| Compound | Case | Theory | Remark | Smallest of the three pseudocubic lattice parameters [Å] | Intermediate axis length of the pseudocubic unit cell [Å] | Longest pseudocubic lattice parameter [Å] |
|---|---|---|---|---|---|---|
| non-polar orthorhombic (Pbcn) Hf0.5Zr0.5O2 | clamped to the polar phase's (011) plane at +2% biaxial strain, in its own lowest orientation, one quasi-random Hf16Zr16O64 cell | DFT (r2SCAN) | not checked against measurements | 4.862 | 5.372 | 5.644 |
| antipolar orthorhombic (Pbca) HfO2 with Y on 12.5% of the cation sites and compensating vacancies on 3.12% of the O sites | clamped to the polar phase's (111) plane at +2% biaxial strain, in its own lowest orientation, one quasi-random Hf28Y4O62 cell | DFT-PBEsol | not checked against measurements | 5.089 | 5.145 | 5.253 |